r²SCAN on HSE06 geometries gives a nearest-neighbor N(O)–V(Al) pair in α-alumina (charge -1, spin 1/2, about C1 symmetry, nucleus: Al with 6 O at 1.84 to 1.96 Å, 2.72 Å from the atom with the most spin) (remark: the isotropic part lacks core polarization) an a_iso(²⁷Al) of 34.4 MHz and a ²⁷Al dipolar hyperfine coupling b (A_∥ = a_iso + 2b) of 2.57 MHz.

DD-PBE0 on HSE06 geometries gives C on Al's site in wurtzite AlN (P63mc) (charge +2, spin 1/2, about Cs symmetry, nucleus: Al with 4 N at 1.86 to 1.88 Å, 1.88 Å from the atom with the most spin, mean of 2 alike) (remark: the isotropic part lacks core polarization) an a_iso(²⁷Al) of -28.7 MHz and a ²⁷Al dipolar hyperfine coupling b (A_∥ = a_iso + 2b) of 1.25 MHz.